First-principles data

4H-SiC with an a-Tb₀.₇Ba₀.₃O₀.₉₈N₀.₂₅ overlayer / r2SCAN with hybrid band edges (remark: a learned potential made the glass; 4f levels left out) / hole barrier 0.16 eV
ZrIr₂/CdS(0001̄) / r2SCAN / interface energy -0.05 J/m²
I41/amd YSi2(103) on R-3m GeSb2Te4(0001) / r2SCAN+rVV10 (remark: this method failed a lab check: work of separation) / work of separation 0.49 J/m²
W(110) on Li₂O(111) (antifluorite structure) / r2SCAN+rVV10 / spacing 2.73 Å
CuS on GaSb(001) / r2SCAN / interface energy 0.23 J/m²
MoSe₂(0001)/La₂Pd₂O₅(100) heterostructure / r2SCAN+rVV10 with HSE06 band edges / valence offset (film less substrate) 0.43 eV / conduction offset (film less substrate) -1.03 eV
Er3Si5 on InGaAs2(110) / r2SCAN with HSE06 band edges (remark: this method failed a lab check: a barrier's change between two contacts on one III–V crystal; this method failed a lab check: a barrier's change between two nitrides or other such compounds on Si or Ge; 4f levels left out) / electron barrier -0.27 eV / hole barrier 0.79 eV
SiO₂(100) [P4₁2₁2]/InGaP₂(100) [zincblende (110)] heterostructure / r2SCAN+rVV10 with HSE06 band edges / valence offset (film less substrate) -3.19 eV / conduction offset (film less substrate) 2.58 eV
MoSe₂(0001) with a Pd(111) overlayer / r2SCAN+rVV10 with HSE06 band edges (remark: this method failed a lab check: a barrier's change between two metals on one substrate) / electron barrier 0.79 eV / hole barrier 0.61 eV
Ru₂Si(001)/ilmenite-type CaSnO₃(101̄4) interface / r2SCAN+rVV10 / shortest distance across 1.68 Å / interface dipole 0.81 eV
NiSi₀.₅Ge₀.₅(010)//Si₀.₅Ge₀.₅(001) interface, Ga on Ge/Si site, 1.62 × 10¹⁴ atoms per square centimeter / r2SCAN (remark: an idealized interface; this method failed its lab check) / energy relative to the main interface site (in place of Ge, in the second atomic layer of NiSi0.5Ge0.5) 0.22 eV / energy relative to the main interface site (in place of Ge, in the third atomic layer of NiSi0.5Ge0.5) 0.00 eV / energy relative to the main interface site (in place of Ge, in the interior of NiSi0.5Ge0.5) 0.02 eV
GdB₂/O-terminated diamond(110) / r2SCAN with HSE06 band edges (remark: this method failed its lab check; 4f levels left out) / electron barrier 2.40 eV / hole barrier 2.89 eV
1L-SnSe₂/1L-ZrNCl / r2SCAN+rVV10 with HSE06 band edges / electron barrier from the lower sheet into the upper -0.529 eV
IrP₃(100)/tetragonal BaTiO₃(100) interface / r2SCAN+rVV10 / work of separation 1.18 J/m² / shortest distance across 1.59 Å / interface dipole 3.53 eV
Ca₂ZnN₂(001)/cubic HfO₂(111) heterostructure / r2SCAN+rVV10 with HSE06 band edges / valence offset (film less substrate) 3.62 eV / conduction offset (film less substrate) -0.22 eV
Si₃Ge with an a-Hf₀.₉Si₀.₁O₂ overlayer / dielectric-dependent PBE0 (remark: a learned potential made the glass; this method failed its lab check) / theoretical insulator gap 6.480 eV
V₂AlC/β-Ga₂O₃(2̄01) / r2SCAN / interface energy -1.75 J/m²
BeTe(110)/CuAlSe₂(110) heterostructure / r2SCAN+rVV10 with HSE06 band edges / valence offset (film less substrate) 0.57 eV
TiB(001)/Tl₂O(0001) interface / r2SCAN+rVV10 / shortest distance across 2.58 Å / interface dipole -0.02 eV
InAs(111)A/MgBe₂N₂(0001) heterostructure / r2SCAN+rVV10 with HSE06 band edges / valence offset (film less substrate) 1.44 eV / conduction offset (film less substrate) -3.70 eV
Ru(101̄0)–SnSe monolayer interface / r2SCAN+rVV10 (remark: the sheet didn't stay whole) / unrelaxed work of separation 2.793 J/m² / spacing 1.658 Å / work function of the contact 4.872 eV / change of vacuum level on adding the sheet -0.978 eV
GaN with an a-Si₀.₉Ba₀.₁O₁.₆₃N₀.₁₈ overlayer / r2SCAN with hybrid band edges (remark: a learned potential made the glass) / hole barrier 0.555 eV
Imma Ca3GeO(100) on P212121 Ag2GeO3(001) / r2SCAN+rVV10 with HSE06 band edges / valence offset (film less substrate) 1.58 eV / conduction offset (film less substrate) 0.95 eV
BaNi deposited on a-Al₂O₃ / r2SCAN (remark: a learned potential made the glass; this method failed a lab check: effective work function on HfO₂) / effective work function 3.315 eV
F-43m ZnS(110) on I4/mmm Bi2O2Se(103) / r2SCAN+rVV10 / work of separation 0.61 J/m² / shortest distance across 1.97 Å / interface dipole 0.74 eV
TaSi2 on Si(111), with segregated As / r2SCAN / interface energy 1.70 J/m²
ZnS0.4375Se0.1875Te0.375/Zn0.5Cd0.5S0.9375Se0.0625 on GaAs(001) / HSE06+SOC / electron barrier from the first layer into the second -0.664 eV / hole barrier from the first layer into the second 1.060 eV / theoretical first layer's gap 2.097 eV / theoretical second layer's gap 2.493 eV
Fm-3m Co2MnSi(110) on Fm-3m Ir(110) / r2SCAN+rVV10 / work of separation 5.25 J/m² / shortest distance across 2.45 Å / contact potential -0.31 eV
Hf₃Y deposited on a-HfSiO₄ / r2SCAN (remark: a learned potential made the glass; this method failed a lab check: effective work function on HfO₂) / effective work function 3.706 eV
Im-3m Nb(110) on I41/amd HfSiO4(110) / r2SCAN+rVV10 (remark: this method failed a lab check: work of separation) / work of separation 1.71 J/m²
F-43m CdS(110) on I-42d CdSnP2(110) / r2SCAN+rVV10 / work of separation 1.32 J/m² / shortest distance across 2.49 Å / interface dipole 0.11 eV
Cu(001) on Al₂O₃(112̄0) (corundum structure) / r2SCAN+rVV10 / spacing 1.72 Å